DFT-LDA predicts that Y,Mo-codoped polar orthorhombic ZrO2 (Pca2₁) with 6.25% Y and 3.12% Mo on the cation sites (0 GPa, Zr29Y2MoO64 quasirandom supercell, single configuration) (remark: not checked against measurements) has a cell parameter a of 5.221 Å, a lattice constant b of 5.028 Å and a lattice constant c of 5.043 Å. DFT (PBEsol) predicts that planar-constrained hexagonal h-AlN with 8.33% of the cations replaced by Sr and 8.33% by Hf (0 GPa, Al40Sr4Hf4N48 quasirandom supercell, single configuration) (remark: not checked against measurements) has a cell parameter a of 3.416 Å and a lattice constant c of 4.325 Å. r2SCAN meta-GGA gives planar-constrained hexagonal h-AlN with 2.08% of the cations replaced by Li and 4.17% by Hf (0 GPa, Al45Hf2LiN48 quasirandom supercell, single configuration) (remark: not checked against measurements) a cell parameter a of 3.315 Å and a lattice constant c of 4.176 Å. DFT (PBEsol) predicts that zb-AlN:Sr,Zr with Sr on 4.17% and Zr on 4.17% of cation sites (0 GPa, Al44Sr2Zr2N48 quasirandom supercell, single configuration) (remark: not checked against measurements) has a cell parameter a of 4.446 Å. DFT-LDA predicts that rock salt AlN with P on 2.08% of the anion sites (supercell of Al48PN47, σij = 0 for all components) (remark: not checked against measurements) has a cell parameter a of 4.038 Å. DFT-LDA predicts that perovskite BaZrO3 with 1 Sc for Zr and 1 Nb for Zr in 8 formula units (lowest arrangement found, stress-free, space group C2/m, pseudocubic axes a ≤ b ≤ c) (remark: not checked against measurements) has a lattice parameter along the a axis of 4.124 Å, a lattice parameter b of 4.128 Å, a lattice parameter c of 4.128 Å, a V per formula unit of 70.26 Å^3, an average cation–anion–cation bond angle between linked octahedra of 171.9 ° and a largest absolute difference between a cell angle and 90° of 0.1 °. r2SCAN meta-GGA predicts that planar-constrained hexagonal h-GaN with 25% of the cations replaced by Sr and 25% by Ti (0 GPa, Ga24Sr12Ti12N48 quasirandom supercell, single configuration) (remark: not checked against measurements) has a cell parameter a of 3.571 Å and a lattice constant c of 4.930 Å. RPBE predicts that SiC (space group F-43m) (under a constant hydrostatic pressure of 8 GPa) has a unit-cell edge length a of 4.346 Å. In the lab, SiC (β, F-43m) at ambient pressure shows a = 4.358 Å. DFT-LDA predicts that layered hexagonal Al0.75Sc0.25N with Si donors on 6.25% of the cation sublattice and compensating metal-site vacancies on 2.08% of it, flat layers imposed (in-plane cell vectors of the wurtzite phase's (0001) plane scaled by -1% biaxial strain, one special quasi-random Al32Sc12Si3N48 cell) (remark: not checked against measurements) has a cell parameter a of 3.162 Å and a lattice constant c of 4.474 Å. DFT (PBEsol) gives layered hexagonal (held flat) AlN with Mg on 12.5% of the cation sites and Ge on 12.5% of the cation sites (stress-free, one quasi-random Al36Mg6Ge6N48 cell) (remark: not checked against measurements) a cell parameter a of 3.333 Å and a lattice constant c of 4.211 Å. r2SCAN meta-GGA gives cubic NiSi2 (space group Fm-3m, No. 225) a unit-cell edge length a of 5.385 Å. Measurements on it find a = 5.395 Å (fluorite). DFT (PBEsol) gives the Ruddlesden-Popper form of Sr5Zr4O13 (SG Cmc21, stress = 0, ideal RP axes a ≤ b) a lattice parameter along the a axis of 4.098 Å, a lattice parameter b of 4.098 Å, a lattice parameter c of 37.103 Å and a V per formula unit of 311.58 Å^3. r2SCAN meta-GGA predicts that planar-constrained hexagonal h-AlN with 8.33% of the cations replaced by Ca and 8.33% by Hf (in-plane cell vectors of the wurtzite phase's (0001) plane scaled by -3% biaxial strain, one special quasi-random Al40Ca4Hf4N48 cell) (remark: not checked against measurements) has a cell parameter a of 3.111 Å and a lattice constant c of 5.016 Å. r2SCAN meta-GGA predicts that Hf0.75Zr0.25O2:Gd (Pca2₁, 6.25% cation-site substitution, 1.56% of O sites vacant for charge balance) (0 GPa, Hf23Zr7Gd2O63 quasirandom supercell, single configuration) (remark: not checked against measurements) has a cell parameter a of 5.275 Å, a lattice constant b of 5.059 Å and a lattice constant c of 5.100 Å. r²SCAN+rVV10 gives perovskite SrZrO3 with 1 Zn for Zr and 2 La for Sr in 8 formula units (lowest arrangement found, stress-free, space group P1, pseudocubic axes a ≤ b ≤ c) (remark: not checked against measurements) a lattice parameter along the a axis of 4.082 Å, a lattice parameter b of 4.090 Å, a lattice parameter c of 4.091 Å, a V per formula unit of 68.30 Å^3, an average cation–anion–cation bond angle between linked octahedra of 153.5 ° and a largest absolute difference between a cell angle and 90° of 0.7 °. r2SCAN meta-GGA predicts that zb-GaN:Be,Sn with Be on 25% and Sn on 25% of cation sites (0 GPa, Ga24Be12Sn12N48 quasirandom supercell, single configuration) (remark: not checked against measurements) has a cell parameter a of 4.487 Å. DFT-LDA gives rutile-phase TiO2 containing 1 Ga and 1 V in place of Ti atoms per 16 formula units (lowest-energy configuration found, relaxed to zero stress, space group Cm, parent rutile axes with a ≤ b) (remark: not checked against measurements) a lattice parameter along the a axis of 4.550 Å, a lattice parameter b of 4.550 Å, a lattice parameter c of 2.916 Å, a V per formula unit of 30.18 Å^3 and a largest absolute difference between a cell angle and 90° of 0.3 °.